{"formula": "aqueous [NbO(OH)4(H2O)]⁻", "case": "distorted octahedral, singlet", "xc": "B3LYP-D4/C-PCM with no outer waters", "bond length R(Nb–O_oxo) [Å]": 1.757, "min. bond length (Nb-OH) [Å]": 1.982, "longest Nb–O(hydroxide) bond length [Å]": 2.035, "niobium–water bond length [Å]": 2.583}